Simulation summary

Task: estimate the DD-PBE0 on HSE06 geometries result for the Hf–C complex (Hf<sub>Al</sub>–C<sub>O</sub>) in corundum (Al<sub>2</sub>O<sub>3</sub>) (0 charge state, S = 1/2, symmetry close to C1).
Answer: total spin population on the Al atoms 0.03 electrons, total spin population on the C atoms 0.75 electrons, total spin population on the Hf atoms 0.07 electrons and total spin population on the O atoms 0.16 electrons

Q: What does PBEsol on HSE06 geometries give for the Y–Ca complex (Y<sub>Al</sub>–Ca<sub>Al</sub>) in Al1 N1 (charge state +1, S = 1, approximately Cs symmetry)?
A: The total spin population on the Al atoms is 0.03 electrons, the total spin population on the Ca atoms is 0.09 electrons, the total spin population on the N atoms is 1.87 electrons and the total spin population on the Y atoms is 0.01 electrons.